Simulation summary

With DFT-PBEsol, we obtain for Nb4As3P [Cm] a density of states within about 0.2 eV of the Fermi level of 0.157 states/eV per atom.
With DFT-PBE, we obtain for Ga$_2$PSb [R3m] a density of states within about 0.2 eV of the Fermi level of 0.029 states/eV per atom.
With PW91, we obtain for the (001) surface plane of CrB-type NiZr (8.1 Å thin film) a density of states within about 0.2 eV of the Fermi level of 0.931 states/eV per atom.
With DFT-PBEsol, we obtain for the (010) surface plane of B$_2$CoNi [Amm2] (8.6 Å thin film) a density of states within about 0.2 eV of the Fermi level of 0.512 states/eV per atom.